First-principles data

monolayer PtSSe on monolayer HfS2, Se-Pt-S from the bottom, in the stacking halfway between AbC AcB and AbC BaC, site letters run upward, cations lowercase and anions uppercase, layers constrained to equal in-plane lattice constants by optB86b-vdW (remark: not checked against measurements) -> electrostatic potential step (vacuum above minus below) -719.3 mV
Ga-Zn-O in the amorphous phase (Ga:Zn at. ratio 5:1), Ga atom (bonded to 4 O; 3.61 Å from the defect) at an O vacancy (charge 0; the missing O was bonded to 3 Ga; nearest metals Ga at 1.4 Å, Ga at 1.6 Å, Ga at 2.6 Å, Ga at 3.3 Å and Ga at 3.3 Å) by HSE06 on r2SCAN geometries (remark: such values missed their lab check; a learned potential made the glass; includes a lasting rearrangement of the glass; the sign means little, as η is near 1) -> quadrupole coupling C_Q of ⁷¹Ga -13.0 MHz
Bi-for-Ta substitution in amorphous TaB2, arithmetic mean over sites by PBEsol on r2SCAN geometries (remark: not checked against measurements; a learned potential made the glass) -> substitution energy (against bulk Bi and bulk Ta) 5.58 eV
initially bare W(110), after adsorbing 7.1 N per nm², 0.85 nm² cell by RPBE//r2SCAN+rVV10 (remark: r2SCAN+rVV10 missed its lab check on level shifts) -> work function 5.08 eV, change in work function from the unmodified surface 0.44 eV
wurtzite ZnO, substitutional selenium impurity at the oxygen site, M_tot = 0 μ_B at q = +2, M_tot = 1 μ_B at q = +1 by HISS (remark: one vibration describes it poorly; from an extrapolated curve; such barriers missed their lab check, and real ones can be far lower) -> classical capture barrier from the configuration-coordinate curves (electron capture at charge +2) 0.00 eV, Marcus capture barrier (electron capture at charge +2) 0.02 eV, Marcus capture barrier (hole capture at charge +1) 0.26 eV
ZrN (No. 225), argon interstitial, lowest-energy site, kick-out configuration with Ar on the N site, Ar coordinated by 4 N and 6 Zr, host N displaced from lattice sites, Ar referenced to Ar gas by PBEsol on rescaled r2SCAN geometries (remark: not checked against measurements; the small cell strains the interstitial, raising its energy) -> solution energy (without zero-point energy) 12.42 eV, solution energy (with zero-point energy from r2SCAN) 12.48 eV
alpha-Al2O3 (R-3c), F on O's site next to Ge on Al's site, charge +1, spin 1/2, about C1 symmetry, nucleus: O with 1 Ge at 1.88 Å and 3 Al at 1.89 to 2.05 Å, 1.88 Å from the atom with the most spin by DD-PBE0 on HSE06 geometries (remark: this charge is never the stable one; the sign means little, as η is near 1) -> quadrupole coupling eQVzz/h of ¹⁷O 3.05 MHz
monoclinic HfO2 (P21/c), C on O's site next to Sc on Hf's site, in its lowest form at each charge by DD-r2SCAN (remark: the supercell may bias an open shell's anisotropy; not checked against measurements) -> slope of the formation energy with tensile biaxial strain in the (001) plane (charge +2, Fermi level at the valence band top) -43 meV/%, slope of the formation energy with tensile strain under uniaxial stress along [100] (charge +2, Fermi level at the valence band top) 34 meV/%
InAs (space group F-43m) doped with 5.6×10²⁰ cm⁻³ Ca occupying 3.12% of the In sublattice, without spin-orbit coupling, r2SCAN+rVV10 cell size and shape kept as before doping, periodically spaced neutral dopants by LAK on r2SCAN geometries (remark: the same calculation in HSE06 missed its lab check) -> rise of the absorption edge 0.415 eV, optical effective mass of the holes 0.568 m_e, unscreened plasma energy 1.16 eV
Ta (P42/mnm), Cr migration by the interstitial mechanism by r²SCAN -> Bader charge of Cr (at the transition state) -0.70 e, magnetic moment of Cr (at the transition state) 0 μB, relaxation volume (at the transition state) 16.4 Å³, shortest Cr-Ta distance (at the transition state) 2.11 Å
amorphous phase of Y2Si2O7, reaction Y-O + NH3 → Y-NH2 + H-O of one molecule with one Y-O bond, one representative bond of length 2.3 Å between the attacked Y (bound to 7 O) and the departing O (bound to 4 Y, at 98°, 105° and 125° to the bond) by rev-vdW-DF2 on r2SCAN+rVV10 geometries (remark: barely checked against measurements; a learned potential made the glass; other bonds change too; probably about 0.2 eV too low, to judge by coupled cluster on molecules; the search is unsure in glasses with a metal; the attacked bond doesn't fully break) -> transition-state energy (relative to the free gas and the empty glass) 2.50 eV, activation barrier (from the molecule's lowest state beside the bond) 2.65 eV
alpha-quartz GeO2, vacant oxygen site neighboring a substitutional phosphorus impurity at the germanium site, charge -1, C1 symmetry, local vibrational mode: the 6th highest of 7, mostly of atoms other than the defect's P, in a phonon gap by r²SCAN -> share of the mode's kinetic energy (on an O 1.55 Å from the defect's P) 0.36, share of the mode's kinetic energy (on an O 1.58 Å from the defect's P) 0.20, share of the mode's kinetic energy (on an O 1.59 Å from the defect's P) 0.18, share of the mode's kinetic energy (on the defect's P) 0.05, share of the mode's kinetic energy (on an O 1.48 Å from the defect's P) 0.03, share of the mode's kinetic energy (on a nearby Ge) 0.03
free-standing (010) slab of nonpolar orthorhombic (Pbcn) Hf0.5Zr0.5O2 with 6 cation layers, orientation given in the axes of a 4.9 × 5.7 × 5.2 Å cell, Hf planes alternating with Zr planes, both faces clean by r2SCAN on r2SCAN+rVV10 geometries (remark: not checked against measurements; it may have no barrier to the lower form; only metastable) -> surface energy (mean of both faces) 1.4 J/m², energy relative to the bulk monoclinic (P21/c) phase 489.1 meV per cation, magnitude of the difference between its faces' vacuum levels 0.32 eV
the reaction CH2CHCH2* → CH2CHCH* + H* on Co/Si-terminated CoSi2(110) by r2SCAN+rVV10//rev-vdW-DF2 (remark: not checked against measurements) -> reaction energy (each species adsorbed separately) -0.31 eV
AlN(10-10) with OH and H coadsorbed one per site on all first-layer Al and N atoms respectively, those unreacted O-H bonds that were held in place (3 per cell) around the step O-H* + SiMe3(NMe2) → O-SiMe3* + HNMe2, simulation cell of 0.9 nm² by finite-field PBEsol (remark: not checked against measurements; each bond is taken as a local mode) -> summed infrared intensity of their stretches (before the step, field normal to the surface) 31 km/mol
Cu(111) (clean surface), C atom (in C8H24N4Ta; bonded to 3 H and N; one of 8 alike) of the adsorbed product of the step Ta(NMe2)5 → Ta(NMe2)4* + NMe2*, adsorbate coverage of 1.14 per nm² by r2SCAN+rVV10 (remark: the product may have lower forms) -> shortest bond length C-H 1.09 Å, longest bond length C-H 1.10 Å, bond length C-N 1.45 Å, height above the adsorbate-free surface's top heavy atom 3.4 Å
a-HfO2-coated a-In2O3, In atom (bonded to 4 O at 2.04 to 2.12 Å and 1 F at 2.21 Å; bonded to the added F; 0.7 Å into the amorphous HfO2 from the interface) at an O vacancy with added F (charge +1; 2.3 Å into the amorphous HfO2 from the interface) in a stack by PBEsol ΔSCF on HSE06 geometries (remark: atoms' shifts narrowly missed their lab check; one small model of the interface) -> core-level In 3d binding-energy shift (relative to the same atom without the defect) 0.45 eV, initial-state part of the In 3d shift (relative to the same atom without the defect) 0.41 eV, final-state (screening) part of the In 3d shift (relative to the same atom without the defect) 0.04 eV
O vacancy in amorphous In–Ga–Sn–O with a cation ratio In:Ga:Sn of 4:1:1, electron chemical potential at the CBM, 22 sampled sites that can bind excess electrons by HISS (remark: a learned potential made the glass; not checked against measurements) -> share of sites whose stable charge is +2 77 %, share of sites whose stable charge is 0 23 %
chlorine-terminated silicon (111) with one chlorine atom on each outermost silicon atom, F atom (bonded to Si of the surface; F-surface Si 1.57 Å; one of 2 alike) of reacted ClF3 (split into Cl (on Si), 2 × F (on Si) and Cl2FSi (with Cl2Si from the slab, with no bond to the surface)), adsorbate coverage of 0.87 per nm² by HSE06 ΔSCF on r2SCAN+rVV10 geometries (remark: other products may be lower) -> core-level F 1s binding energy (from the vacuum level of the adsorbate-free surface, calibrated to one measured line) 692.60 eV
zircon-type HfSiO4, titanium interstitial, at the chemical-potential limit giving the lowest formation energy, Δμ(Ti) = -1.25 eV (elemental reference) by r2SCAN with HSE06 band edges (remark: a lower state may be missing; not checked against measurements) -> formation energy with Fermi level at valence band top (charge +2) -3.80 eV, formation energy with Fermi level at valence band top (charge +1) 0.95 eV, formation energy with Fermi level at valence band top (charge 0) 6.58 eV, formation energy with Fermi level at valence band top (charge -1) 11.88 eV, formation energy with Fermi level at valence band top (charge -2) 17.63 eV, formation energy with Fermi level at valence band top (charge -3) 24.92 eV
the reactant complex of the gas-phase protolysis Ta(OH)2F3 + H2O → Ta(OH)3F2 + HF, singlet by r2SCAN-D4//ωB97X-D3(BJ) (remark: not checked against measurements) -> enthalpy at 298 K relative to the separated reactants -71.6 kJ/mol
gaseous SiF3(OCH2CF3), name: trifluoro(2,2,2-trifluoroethoxy)silane by binary-encounter-Bethe (BEB) theory on G0W0 levels//ωB97X-D3(BJ) (remark: not checked against measurements) -> total electron-impact ionization cross section at 15 eV 0.157 Å², total electron-impact ionization cross section at 20 eV 1.64 Å², total electron-impact ionization cross section at 30 eV 5.92 Å², total electron-impact ionization cross section at 50 eV 10.8 Å², total electron-impact ionization cross section at 70 eV 12.9 Å², total electron-impact ionization cross section at 100 eV 13.9 Å²
Ga-Zn-O in the amorphous phase (Ga:Zn at. ratio 1:2), O atom (neighbours Ga at 1.80 Å (which has 4 O), Ga at 1.84 Å (5 O), Zn at 2.01 Å (4 O)), quenched sample no. 4, free of defects by HSE06 ΔSCF on r2SCAN geometries (remark: not checked against measurements; a learned potential made the glass) -> core-level O 1s binding-energy shift (relative to its element's mean in the defect-free film) -0.50 eV
4H-SiC (No. 186), carbon self-interstitial neighboring a substitutional vanadium impurity at the silicon site, 4H polytype, charge +3, on the Si site with 4 C at 1.88 to 1.89 Å, atom: C with 2 C at 1.41 Å and 1 V at 1.85 Å, part of the defect by r²SCAN -> Bader charge of C (ground state) -0.49 e